Calculated properties

crystal & symmetry & system & theory & remark & result \\
\hline
baddeleyite-type HfO$_2$ & - & complex of an O vacancy and an In-for-Hf substitution, O site with 3 Hf ligands, mean bond length 2.08 Å, net spin moment 0 μB when the charge is -1 and 1 μB when it is -2 & HISS & - & mass-weighted displacement ΔQ between the charge states (-1/-2) 2.34 amu^½ Å; largest displacement of an atom between the charge states (-1/-2) 0.14 Å \\
beta-Si3N4 & P63/m & P on Si's site next to a vacancy of N, charge +1, spin 1/2, on the N site with 3 Si at a mean 1.74 Å, about C1 symmetry, nucleus: N with 1 P at 1.68 Å and 2 Si at 1.76 to 1.77 Å, 1.68 Å from the atom with the most spin & r²SCAN on HSE06 geometries & this charge is never the stable one; in a test radical the isotropic part was over 25% off the all-electron value & isotropic ¹⁴N hyperfine coupling a 13.2 MHz; axial ¹⁴N hyperfine coupling b (A∥ = a + 2b) 4.24 MHz \\
the gas-phase reaction MoO2Br2 + Si(OH)(NH2)3 → MoO(OSi(NH2)3)(OH)Br2 & - & second reactant: a molecular model of a silanol on nitride; surface modeled: silicon nitride & ωB97X-D3(BJ) & - & Hirshfeld charge on the Mo in the first reactant 0.83 e; H-O distance (reacting bond in the second reactant) 0.96 Å; H-O Mayer bond order (reacting bond in the second reactant) 0.94 \\
gas-phase dissociative ionization e⁻ + Ti(OMe)4 → Ti(OMe)3 + OCH3⁺ (rearranged) + 2 e⁻ & - & - & B2GP-PLYP-D3(BJ)//ωB97X-D3(BJ) & not checked against measurements & thermochemical threshold energy at 0 K 11.29 eV \\
amorphous indium gallium zinc oxide with an atomic ratio of In:Ga:Zn = 10:1:1 & - & O atom (bonded to 3 In and 1 Ga at 2.10 to 2.17 Å), undefected host, quenched structure no. 2 & HSE06 on r²SCAN geometries & such values missed their lab check; a learned potential made the glass & quadrupole coupling C_Q of ¹⁷O 2.41 MHz \\
gaseous CoCp2 & - & - & ωB97X-D3(BJ) & - & dipole moment 0.00 D \\
pair of neutral Li and Cd atoms in vacuum & - & head-on impact, CM-frame energies, lowest electronic state obtained & scalar-relativistic LDA & not checked against measurements & distance of closest approach (at 1000 eV) 0.3277 Å; distance of closest approach (at 3000 eV) 0.1951 Å \\
α-cristobalite SiO2(101) with 4.9 single silanols per nm² & - & S atom (in Cl3HMoS; bonded to H and Mo) of the adsorbed product of the step O-MoCl4* + H2S → O-MoCl3(SH)* + HCl (earlier: MoCl5 binds at O-H and loses Cl as HCl), coverage 0.61 per nm² & r²SCAN on r²SCAN+rVV10 geometries & the product may have lower forms & Bader charge of S (ground state) -0.24 e; Bader charge of S (with the core hole, counting its charge) -0.20 e; adsorbate's gain of Bader electrons with the core hole (which overstates the charge transfer) 0.19 \\
gas-phase reaction SiCl(NH2)3 → SiCl(NH2)2 + NH2 & - & - & a collision-limit estimate on CCSD(T)//PBE0-D3(BJ) & not checked against measurements & log10 of an upper bound on the high-pressure rate constant in s⁻¹ (200 °C) -32.4; log10 of an upper bound on the high-pressure rate constant in s⁻¹ (300 °C) -23.4; log10 of an upper bound on the high-pressure rate constant in s⁻¹ (400 °C) -17.2 \\
Ge & Fd$\bar{3}$m & under uniaxial compression along [111], all other stress components relaxed & r2SCAN & - & true compressive stress (at 0.8% compressive strain) 1.20 GPa; true compressive stress (at 2% compressive strain) 3.09 GPa; true compressive stress (at 4% compressive strain) 6.39 GPa; true compressive stress (at 6% compressive strain) 9.64 GPa; true compressive stress (at 8% compressive strain) 12.6 GPa; true compressive stress (at 10% compressive strain) 15.6 GPa \\
gas-phase reaction SiBr4 + NH3 → SiBr3(NH2) + HBr & - & - & PBE0-D3(BJ) & not checked against measurements; the barrier from the reactants' complex may be much higher & activation enthalpy at 298 K (one step, from separated reactants) 49.5 kJ/mol; activation entropy at 298 K and 1 bar (one step, from separated reactants) -141 J/(mol K) \\
substitutional F at the O site in a-InGaZnO with In:Ga:Zn = 1:1:2 & - & - & HSE06 & a learned potential made the glass; not checked against measurements; some of its traps are shallow in r2SCAN, and may ionise in a larger cell & standard deviation over sites of the transition level (+1/-1) 0.31 eV \\